Q: What does r2SCAN meta-GGA give for the half-Heusler TiNiSb (1 1 0) surface (10.4 Å thick film)?
A: The density of electronic states g(E) within roughly 0.2 eV on either side of the Fermi level is 0.578 states/eV per atom.

Q: What does HSE06 hybrid DFT give for Sc4BiTe2Se (space group P2/m)?
A: The density of electronic states g(E) within roughly 0.4 eV on either side of the Fermi level is 0.437 states/eV per atom.

Task: estimate the r2SCAN meta-GGA result for the (1 1 0) face of Zr-Nb-Ag compound Zr$_2$NbAg (space group P4/mmm) (7.2 Å thick film).
Answer: surface formation energy 1.8 J m-2

Q: What does HSE06 hybrid DFT give for the (1 0 0) face of yttrium palladium germanide YPd$_2$Ge$_2$ (space group I4/mmm) (8.4 Å thick film)?
A: The calculated band-gap energy is 0.0 eV.

Q: What does r2SCAN meta-GGA give for a neutral vacant Al site (site 2 of 2) in Ti-Ni-Al compound Ti$_{12}$NiAl$_3$ (space group P4/mmm) (32-site supercell, all Δμ = 0 relative to the elemental phases)?
A: The ΔE$_f$ is 2.8 eV.

Q: What does PET-OMat-S (machine-learned potential) give for neutral antisite Ge on the Ir sublattice (site 2 of 3) in lanthanum iron iridium germanide La$_2$FeIr$_4$Ge$_3$ (space group P$\bar{4}$m2) (30-site supercell, all Δμ = 0 relative to the elemental phases) (remark: not the ground state)?
A: The ΔE$_f$ is 1.4 eV.

Q: What does DFT-LDA give for an atomically thin sheet of ordered HfS$_{1.5}$Se$_{0.5}$ (space group P2$_1$/m) (1-layer)?
A: The CBM depth below vacuum is 5.4 eV.

Q: What does PBEsol+DMFT give for an Ir substitutional on Pt in Cu3Au-type MnPt$_3$ (doped with 8.33% iridium)?
A: The largest screened d-shell local moment in the paramagnetic phase is 3.817 μ_B and the maximum instantaneous local moment of a d shell is 3.945 μ_B.

Task: estimate the DFT-LDA result for Sn$_4$S$_6$SeTe (space group R3m) (remark: doubtful: it includes the strain energy of another functional's geometry).
Answer: enthalpy of formation -0.5 eV/atom

Task: estimate the rMS-RPBEl result for the (1 0 0) face of Ti-Rh-Cu compound TiRhCu$_2$ (space group I4/mmm) (5.3 Å thick film).
Answer: E$_{vac}$ − E$_F$ 4.3 eV

Task: estimate the DFT (PBEsol) result for the NdSF (0 0 1) surface (space group P4/nmm) (13.6 Å thick film) (remark: doubtful: the run may have ended in a false, metastable or unconverged electronic or spin state).
Answer: highest spin magnetic moment among all atomic sites 3.030 μ_B

Task: estimate the r2SCAN+D3(BJ) result for a Cd substitutional on As (site 1 of 3) in ScAs$_3$S$_6$ (space group P2$_1$/m) (sublattice concentration 1/12).
Answer: unit-cell edge length a 10.97 Å, b 3.537 Å, lattice constant c 11.19 Å, mean dopant–neighbour distance over the 3 closest atoms 2.633 Å and relative variation of the volume per atom -1.727 %

Task: estimate the DFT (PBEsol) result for GdOs2Si2 (space group I4/mmm).
Answer: total magnetic moment per atom 1.4 μ_B/atom

Q: What does OFR2 give for the neutral Hf self-interstitial in strontium hafnium nitride SrHf$_2$N$_3$ (space group Immm) (periodic cell with 30 atoms)?
A: The density of electronic states g(E) within roughly 0.4 eV on either side of the Fermi level is 0.271 states/eV per atom.

Q: What does r2SCAN meta-GGA give for Pb substituting for Al in Y2Cu3Zn4Al (space group P-4m2) (1 in 4)?
A: The density of electronic states g(E) within roughly 0.4 eV on either side of the Fermi level is 0.504 states/eV per atom.

Q: What does rev-vdW-DF2 give for an Au substitutional on Hg in cinnabar-type mercury monoxide (sublattice concentration 1/12)?
A: The total spin magnetic moment of the cell is 0.991 μ_B and the highest spin magnetic moment among all atomic sites is 0.362 μ_B.